Calculated properties

Q: What does r2SCAN + spin-orbit coupling give for Ca2FeIr3Si4 (space group P-4m2)?
A: The MAE/V is 0.54 MJ/m³ and the anisotropy energy E_ani is 0.55 meV per magnetic atom.